Simulation summary

At the r²SCAN level, Fe5IrSi2 (P-4m2) shows a L* of 80, a color coordinate a* of -2, a b* value of 3 and a CIELAB chroma C* of 4. According to r²SCAN, Mg8NiIr2 (C2/m) has a L* of 82, a color coordinate a* of 2, a b* value of 4 and a CIELAB chroma C* of 5.